{"formula": "tetragonal Pd1 Ru1 Sc2", "sg": "P4/mmm, #123", "case": "(110) facet, 4.6 Å film", "xc": "r²SCAN", "mean distance to the nearest neighbour [Å]": 2.624, "distance between the film's outermost nuclei [Å]": 2.320, "shortest distance between two atoms [Å]": 2.592}
{"formula": "tetragonal Ge1 Te1", "sg": "P4/m, #83", "case": "(001) facet, 9.9 Å film", "xc": "LDA", "remark": "doubtful: it includes the strain energy of another functional's geometry", "surface energy [J/m2]": 0.46}
{"formula": "hexagonal Pd5 Zn1", "sg": "P-62m, #189", "xc": "PET-MAD-S 1.6 (machine-learned potential)", "shear modulus (Hill average) [GPa]": 36.36, "Young's modulus (Hill average) [GPa]": 101.6, "elastic constant C11 [GPa]": 217.2, "elastic constant C12 [GPa]": 156.4, "elastic constant C13 [GPa]": 119.4, "elastic constant C33 [GPa]": 254.5}
{"formula": "ilmenite-type NaMnCl3", "xc": "HSE12s", "magnetic moment [μB/atom]": 1.00}
{"formula": "hexagonal Ag1 C2 Ga1 V4", "sg": "P-6m2, #187", "case": "(11-20) facet, 5.8 Å film", "xc": "HSE12", "remark": "doubtful", "calculated smallest direct gap [eV]": 0.291}
{"formula": "Br6 Ca1 Pb2", "case": "neutral Pb antisite on the Br site (next to 3 Pb) in a sheet, 27-atom cell", "xc": "HISS", "remark": "doubtful", "ionization potential [eV]": 5.87}
{"formula": "chalcopyrite ZnSnP2", "sg": "I-42d", "case": "V substituting for Sn, 1 in 8", "xc": "WC", "remark": "doubtful: it includes the strain energy of another functional's geometry", "substitution energy [eV]": 0.63}
{"formula": "tetragonal Co2 Sc1 Ti1", "sg": "P4/mmm, #123", "case": "(110) facet, 4.2 Å film", "xc": "rMS-RPBEl", "remark": "doubtful", "work function [eV]": 3.59}
{"formula": "trigonal Rb1 Se1", "sg": "P31m, #157", "case": "Cs-for-Rb substitution (site 1 of 2), 1 in 18", "xc": "HSE", "substitution energy [eV]": 0.00}
{"formula": "cubic Al1 Au2 Zr1", "sg": "Fm-3m, #225", "case": "Hf-for-Zr substitution, 1 in 8", "xc": "r²SCAN+rVV10", "substitution energy [eV]": 0.19}
{"formula": "rhombohedral Ge1 Mg1 O6 Sn2", "sg": "R3, #146", "xc": "HSE", "calculated widest gap near the Fermi level [eV]": 3.071, "calculated gap between filled and empty levels [eV]": 3.071}
{"formula": "Nb4W3C3N4", "sg": "P3m1", "case": "Zr substituting for W (site 3 of 3), 16.7% Zr", "xc": "OFR2", "density of states within about 0.4 eV of the Fermi level [states/eV per atom]": 0.257}
{"formula": "tetragonal Co1 Hf2 N2", "sg": "I4/mmm, #139", "xc": "r²SCAN", "density of states within about 0.2 eV of the Fermi level [states/eV per atom]": 0.342, "shear modulus (Hill average) [GPa]": 164.6, "Young's modulus (Hill average) [GPa]": 409.6, "elastic constant C11 [GPa]": 499.5, "elastic constant C12 [GPa]": 179.9, "elastic constant C13 [GPa]": 127.7}
{"formula": "rhombohedral ordered Zn0.25Cd0.75O2", "sg": "R-3, #148", "xc": "MACE-MPA-0 (machine-learned potential)", "bulk modulus [GPa]": 120}
{"formula": "Sc3Pt4In", "sg": "R-3m", "xc": "GGA-PBEsol", "formation energy [eV/atom]": -1.08}
{"formula": "Ca2Mg3Ga", "sg": "R-3m", "xc": "PET-OMat-S (machine-learned potential)", "formation energy [eV/atom]": -0.18}